Simulation summary

We ran PBEsol ΔSCF on r²SCAN+rVV10 geometries on an N atom (bonded to C and W, and to Ta of the surface) of intact adsorbed W(NtBu)2(NMe2)2 on clean c-TaN(100) with a distorted structure (coverage 0.65 per nm²) (remark: not checked against measurements; the thin slab distorts; the surface is metastable, as it has a lower form; the slab is probably too thin, so it may be 0.4 eV off; at best metastable, as a reacted form is lower; a bond of the surface opens) and found that its core-level N 1s binding-energy shift (relative to N bonded to C and W in gaseous W(NtBu)2(NMe2)2, after adding the adsorbate-free surface's work function) is -0.95 eV.
When the N–H complex (N(i)–H(i)) in w-AlN (charge +1, C1 symmetry, local vibrational mode: the 2nd highest of 4, a bend or wag of H across its bond to N) is calculated with HSE06 at r²SCAN's lattice, the harmonic wavenumber is 1563 cm-1.